{"compound": "KNa2Cu3P2", "space_group": "R-3m", "system": "Mg substituting for Na, 1 in 8", "method": "optB88-vdW", "remark": "doubtful: it includes the strain energy of another functional's geometry", "substitutional energy [eV]": 0.86}
{"compound": "ScAlCl6", "space_group": "R3", "method": "LAK", "electron effective mass [m_e]": 2.35}
{"compound": "tetragonal Cu2ZnGeTe4", "space_group": "I-42m", "system": "point defect Cr_Zn, 1 in every 4 substituted", "method": "DFT-r2SCAN", "total magnetization of the cell [Bohr magnetons]": 3.999, "max. atomic spin moment m_s [Bohr magnetons]": 3.892}
{"compound": "rhombohedral Y4Ir2Pd", "space_group": "R-3m", "system": "(10-11) facet, 8.2-Å-thick slab", "method": "DFT-r2SCAN", "mean NN distance [Å]": 2.777, "film thickness measured between the outermost atomic centers [Å]": 7.159, "minimum interatomic distance [Å]": 2.716}
{"compound": "Sn6SSe5", "space_group": "C2/m", "method": "PET-OMat-S (machine-learned potential)", "bulk modulus K [GPa]": 48}
{"compound": "tetragonal Y5IrZn4", "space_group": "P4/mmm", "system": "(110) facet, 9.9-Å-thick slab", "method": "DFT-HSE06", "DOS near E_F (about ±0.2 eV) [states/eV per atom]": 0.624}
{"compound": "cubic Ti6Al2O", "space_group": "Fm-3m", "system": "neutral point defect V_Ti, 36-atom host supercell, chemical potentials taken from the elemental phases", "method": "DFT-HSE06", "remark": "doubtful: it includes the strain energy of another functional's geometry", "defect formation energy [eV]": 2.82}
{"compound": "tetragonal Hf5C4N", "space_group": "I4/m", "method": "PET-OMat-S (machine-learned potential)", "stiffness matrix element C44 [GPa]": 166.8, "Poisson's ratio ν_H in the Hill approximation": 0.203, "polycrystalline longitudinal sound velocity [km/s]": 6.133, "aggregate shear-wave velocity V_S [km/s]": 3.746, "θ_D from elastic constants [K]": 532.6}
{"compound": "WMo2VS8", "space_group": "P3m1", "system": "Sb substituting for S (site 4 of 8), 1 in 24", "method": "PBEsol+DMFT", "largest lasting magnetic moment of any d shell in the paramagnetic regime [Bohr magnetons]": 0.561, "largest equal-time local magnetic moment of any d shell [Bohr magnetons]": 1.884}
{"compound": "HfTaS2Se2", "space_group": "C2/m", "system": "sheet, 2 layers", "method": "HSE06+D3(BJ)", "calculated E_gap [eV]": 0.00}
{"compound": "cubic ordered NbW0.5Mo0.5", "space_group": "F-43m", "system": "neutral point defect V_Nb (next to 4 Mo and 4 Nb), 32-atom host supercell, chemical potentials taken from the elemental phases", "method": "DFT-PBEsol", "defect formation energy [eV]": 3.59}
{"compound": "monoclinic Ti4WGe3", "space_group": "C2/c", "system": "neutral point defect V_Ge (next to 2 Ge and 8 Ti), cell size N_atoms = 32", "method": "DFT-PBEsol", "remark": "doubtful: it relaxed to a cell whose proportions differ from the given one's by over 8%", "DOS near E_F (about ±0.4 eV) [states/eV per atom]": 0.903}
{"compound": "trigonal CoAuIn3", "space_group": "P3m1", "system": "point defect Sn_In (9-fold site), 1 in every 18 substituted", "method": "DFT-r2SCAN", "lattice parameter a [Å]": 4.514, "unit-cell parameter c [Å]": 5.543, "average distance from the dopant site to its 9 nearest neighbors [Å]": 2.849, "ΔV/V (per-atom volumes) [%]": 0.130}
{"compound": "rhombohedral Ag2PbMnCl6", "space_group": "R-3", "system": "(11-20) facet, 13.3-Å-thick slab", "method": "r2SCAN+rVV10", "remark": "doubtful: it includes the strain energy of another functional's geometry", "surface energy [J m⁻²]": 0.33}
{"compound": "tetragonal Ir2NiO6", "space_group": "P42/mnm", "system": "(100) facet, 6.6-Å-thick slab", "method": "PBEsol+DMFT", "calculated E_gap [eV]": 0.00}
{"compound": "cubic TiFeCoIn", "space_group": "F-43m", "method": "OFR2", "calculated E_gap [eV]": 0.00}